Simulation summary

Calculations on the bond scission of adsorbed MoOF that gives MoO* and F* on molybdenum (110) with rev-vdW-DF2 (remark: this method puts whole depositions too far uphill) yield a reaction energy (each species adsorbed separately) of 0.53 eV.

Calculations on the reaction Al(Me-amd)(CH3)* → Al(Me-amd)* + CH3* on Ru(0001) (Me-amd: N,N'-dimethylacetamidinate) with RPBE//rev-vdW-DF2 (remark: this method puts whole depositions too far uphill) yield a reaction energy (each species adsorbed separately) of 0.50 eV.